Calculated properties

r²SCAN+U predicts that the lead copper oxide PbCu2O4 [I4_1/a, no. 88] has a modulus of rigidity (G) of 59 GPa and an elastic modulus (E) of 158 GPa.
HSE06 predicts that Sn7Ge3O20 [Cmmm] has a calculated Eg of 2.60 eV.
r²SCAN predicts that the strontium niobium oxide SrNbO3 [Pnma, no. 62] has a magnetic moment of 0.00 μB/atom.
r²SCAN predicts that the magnesium platinum boride Mg3Pt5B [Pmc2_1, no. 26] has a bulk modulus K of 161 GPa.
r²SCAN predicts that a (0001) slab of Lu-Ga compound LuGa3 [P6_3/mmc, no. 194] has a work function of 4.29 eV.
r²SCAN gives the Li3CuGaAl3Ge8N16 (11-1) surface [P1, no. 1] (remark: may be polar) an E_surf of 1.89 J m-2.
HSE06 predicts that Mo2Sn30Ge15Si15Bi2 [P1, no. 1] has a calculated Eg of 0.20 eV.
r²SCAN predicts that CuGeSiP3 [Cc] has a bulk modulus K of 97 GPa.